| compound | space group | theory | average distance from the C site to its 6 nearest neighbors [Å] |
|---|---|---|---|
| Ca₆Al₂C | C2/m, #12 | GGA-PBEsol | 2.399 |